{"compound": "AlMe3 adsorbed on Ge(100)-(2×1), with one Cl on each dimer atom", "system": "coverage 0.78 per nm², intact", "method": "RPBE-D3//r2SCAN+rVV10", "remark": "not checked against measurements; at best metastable, as a reacted form is lower in r2SCAN+rVV10", "ΔE_ads relative to ½ Al2(CH3)6(g) [eV]": 0.10}
{"compound": "one Ar atom on free-standing monolayer h-BN with a four-atom hole (one N and its three neighbours) whose 6 rim atoms are replaced by O", "method": "RPBE-D3(0) on r2SCAN+rVV10 geometries", "remark": "r2SCAN+rVV10 missed its lab check on the few such cases measured", "Ead at the equilibrium physisorption distance (negative means bound) [eV]": -0.090}
{"compound": "atomic H on the ferromagnetic Co(0001) surface", "system": "lowest-energy site at a coverage of 2.1 H/nm²", "method": "r2SCAN+rVV10 on rescaled rev-vdW-DF2 geometries", "remark": "the same calculation in rev-vdW-DF2 missed its lab check on pure metals", "reaction energy for 1/2 H2(g) → H(ads) (negative means exothermic) [eV]": -0.60}
{"compound": "AlCl3 adsorbed on hydroxylated monoclinic ZrO2(001), with 7.5 bridging OH per nm²", "system": "coverage 0.93 per nm², intact", "method": "RPBE-D3//r2SCAN+rVV10", "remark": "not checked against measurements", "adsorption energy relative to ½ Al2Cl6 [eV]": -1.53}
{"compound": "one argon atom on suspended defect-free graphene", "method": "RPBE-D3(0) on r2SCAN+rVV10 geometries", "remark": "r2SCAN+rVV10 missed its lab check on the few such cases measured", "Ead at the equilibrium physisorption distance (negative means bound) [eV]": -0.086}
{"compound": "one O2 molecule on free-standing graphene with a six-atom hole (one ring) whose 6 rim atoms are replaced by O", "method": "RPBE-D3(0) on r2SCAN+rVV10 geometries", "remark": "r2SCAN+rVV10 missed its lab check on the few such cases measured", "adsorption energy (in its physisorption well on the way out, negative if bound) [eV]": -0.092, "adsorption energy (in its physisorption well on the way in, negative if bound) [eV]": -0.106, "E(in-pore minimum) − E(sheet) − E(free gas) [eV]": -0.090}
{"compound": "one CO on free-standing 1L h-BN with a ring hexavacancy (6 edge atoms, one H each)", "method": "rev-vdW-DF2 on r2SCAN+rVV10 geometries", "remark": "r2SCAN+rVV10 missed its lab check on the few such cases measured", "adsorption energy (in its physisorption well on the way out, negative if bound) [eV]": -0.115, "adsorption energy (in its physisorption well on the way in, negative if bound) [eV]": -0.105}
{"compound": "AlMe3 adsorbed on bare monoclinic HfO2(-111)", "system": "intact molecule, surface coverage 0.76 nm^-2", "method": "r2SCAN+rVV10", "remark": "not checked against measurements", "ΔE_ads relative to ½ Al2(CH3)6(g) [eV]": -1.82}